Simulation summary

FeSeS (Pbca), (100) surface, no spin | r2SCAN+rVV10 | ionization potential 4.94 eV